* Mg-doped (10^18 cm⁻³) GaAs alloyed with 30% AlAs and grown at 800 °C with an anion share of 0.05: VASP (PBEsol with hybrid band edges) log10 of the p-type carrier density in 1/cm³ 17.88, log10 of the compensating charge concentration in cm⁻³ 16.35, dopant supersaturation -0.0789 eV